DFT results

HfZrCrN$_3$ (I4mm, no. 107) (on the lattice of HfZrTiN3) was studied in GGA-PBEsol, where its directionally averaged resistivity–mean free path product equals 9.869 10⁻¹⁶ Ω m², its ρλ perpendicular to the c-axis equals 7.579 10⁻¹⁶ Ω m² and its (ρλ)_c equals 24.94 10⁻¹⁶ Ω m².
MoCoNi (P3m1) was studied in GGA-PBEsol, where its directionally averaged resistivity–mean free path product equals 6.826 10⁻¹⁶ Ω m², its ρλ perpendicular to the c-axis equals 5.391 10⁻¹⁶ Ω m² and its (ρλ)_c equals 14.60 10⁻¹⁶ Ω m².
NiPd (R$\bar{3}$m, no. 166) was studied in GGA-PBEsol, where its directionally averaged resistivity–mean free path product equals 4.848 10⁻¹⁶ Ω m², its ρλ perpendicular to the c-axis equals 4.883 10⁻¹⁶ Ω m² and its (ρλ)_c equals 4.778 10⁻¹⁶ Ω m².
Within GGA-PBEsol, IrRu$_2$Co (P$\bar{6}$m2, no. 187) is found to have a directionally averaged resistivity–mean free path product of 5.606 10⁻¹⁶ Ω m², a ρλ perpendicular to the c-axis of 5.199 10⁻¹⁶ Ω m² and a (ρλ)_c of 6.644 10⁻¹⁶ Ω m².
TiCuAl (I4mm, no. 107) (on the lattice of NiCuAl) was studied in GGA-PBEsol, where its directionally averaged resistivity–mean free path product equals 11.06 10⁻¹⁶ Ω m², its ρλ perpendicular to the c-axis equals 10.07 10⁻¹⁶ Ω m², its (ρλ)_c equals 13.75 10⁻¹⁶ Ω m² and its ν$_H$ equals 0.412.
Within GGA-PBEsol, Nb$_2$AsP (P$\bar{6}$m2, no. 187) is found to have a directionally averaged resistivity–mean free path product of 47.58 10⁻¹⁶ Ω m², a ρλ perpendicular to the c-axis of 62.53 10⁻¹⁶ Ω m², a (ρλ)_c of 32.18 10⁻¹⁶ Ω m², a ν$_H$ of 0.244, an aggregate compressional wave velocity V$_P$ of 6.776 km s⁻¹ and a polycrystalline transverse sound velocity of 3.940 km s⁻¹.
Within GGA-PBEsol, In$_2$AgCu (P$\bar{6}$m2, no. 187) is found to have a directionally averaged resistivity–mean free path product of 9.279 10⁻¹⁶ Ω m², a ρλ perpendicular to the c-axis of 8.847 10⁻¹⁶ Ω m², a (ρλ)_c of 10.28 10⁻¹⁶ Ω m², a ν$_H$ of 0.405, an aggregate compressional wave velocity V$_P$ of 3.367 km s⁻¹ and a polycrystalline transverse sound velocity of 1.348 km s⁻¹.
Within GGA-PBEsol, MoTaW$_2$ (P4/mmm, no. 123) is found to have a directionally averaged resistivity–mean free path product of 9.906 10⁻¹⁶ Ω m², a ρλ perpendicular to the c-axis of 10.02 10⁻¹⁶ Ω m², a (ρλ)_c of 9.691 10⁻¹⁶ Ω m², a ν$_H$ of 0.306, an aggregate compressional wave velocity V$_P$ of 5.221 km s⁻¹ and a polycrystalline transverse sound velocity of 2.761 km s⁻¹.
Within GGA-PBE, Nb$_2$CN (P4/mmm, no. 123) is found to have a directionally averaged resistivity–mean free path product of 5.856 10⁻¹⁶ Ω m², a ρλ perpendicular to the c-axis of 5.926 10⁻¹⁶ Ω m², a (ρλ)_c of 5.721 10⁻¹⁶ Ω m², a ν$_H$ of 0.257, an aggregate compressional wave velocity V$_P$ of 8.241 km s⁻¹ and a polycrystalline transverse sound velocity of 4.714 km s⁻¹.
Within GGA-PBEsol, NiFe (P$\bar{6}$m2, no. 187) is found to have a directionally averaged resistivity–mean free path product of 7.075 10⁻¹⁶ Ω m², a ρλ perpendicular to the c-axis of 6.501 10⁻¹⁶ Ω m² and a (ρλ)_c of 8.592 10⁻¹⁶ Ω m².
Within GGA-PBE, AuIn3 (P4/mmm) is found to have a directionally averaged resistivity–mean free path product of 9.366 10⁻¹⁶ Ω m², a ρλ perpendicular to the c-axis of 8.893 10⁻¹⁶ Ω m², a (ρλ)_c of 10.48 10⁻¹⁶ Ω m², a ν$_H$ of 0.430, an aggregate compressional wave velocity V$_P$ of 2.224 km s⁻¹ and a polycrystalline transverse sound velocity of 0.781 km s⁻¹.
AgCo (R$\bar{3}$m, no. 166) was studied in GGA-PBEsol, where its directionally averaged resistivity–mean free path product equals 6.842 10⁻¹⁶ Ω m², its ρλ perpendicular to the c-axis equals 6.231 10⁻¹⁶ Ω m² and its (ρλ)_c equals 8.513 10⁻¹⁶ Ω m².
SrFe$_2$Bi$_2$ (I4/mmm, no. 139) was studied in GGA-PBEsol, where its directionally averaged resistivity–mean free path product equals 21.99 10⁻¹⁶ Ω m², its ρλ perpendicular to the c-axis equals 15.77 10⁻¹⁶ Ω m² and its (ρλ)_c equals 104.6 10⁻¹⁶ Ω m².
CoIrAgCu (P3m1, no. 156) was studied in GGA-PBE, where its directionally averaged resistivity–mean free path product equals 8.158 10⁻¹⁶ Ω m², its ρλ perpendicular to the c-axis equals 6.887 10⁻¹⁶ Ω m² and its (ρλ)_c equals 12.93 10⁻¹⁶ Ω m².
CuAg2Sn (Fm-3m) was studied in GGA-PBE, where its directionally averaged resistivity–mean free path product equals 13.21 10⁻¹⁶ Ω m².
TiNiCoAl (P4mm) was studied in GGA-PBE, where its directionally averaged resistivity–mean free path product equals 11.47 10⁻¹⁶ Ω m², its ρλ perpendicular to the c-axis equals 11.51 10⁻¹⁶ Ω m² and its (ρλ)_c equals 11.37 10⁻¹⁶ Ω m².